{"formula": "interstitial H at the (114)[1-10] symmetric tilt grain boundary in C11b MoSi2", "case": "one solute atom per 0.81 nm²", "xc": "GGA-PBEsol", "remark": "not checked against measurements", "segregation energy of the most favorable segregation site, with respect to an interstitial site in bulk MoSi₂ (negative for binding) [eV]": -0.90}
{"formula": "interstitial B at the coincidence interface of tetragonal MoSi₂(110) with Ti-terminated TiN(111)", "case": "most stable interstitial site, one solute atom per 0.71 nm², matched at 4:9 surface cells, rotated by 0.1°, TiN strained by 0.9% and 0.6%", "xc": "r2SCAN meta-GGA", "remark": "not checked against measurements; an idealized interface, with no sites tried inside the TiN", "energy of the segregated solute minus that of the solute at an interstitial site in bulk MoSi₂ [eV]": -1.91}